Calculations on SrMg5Sn2 (space group Immm) with r2SCAN meta-GGA yield an elastic stiffness constant C11 of 80.6 GPa, an elastic stiffness constant C12 of 15.6 GPa, an elastic stiffness constant C13 of 20.1 GPa, an elastic stiffness constant C22 of 89.0 GPa, an elastic stiffness constant C23 of 20.6 GPa and an elastic stiffness constant C33 of 83.0 GPa.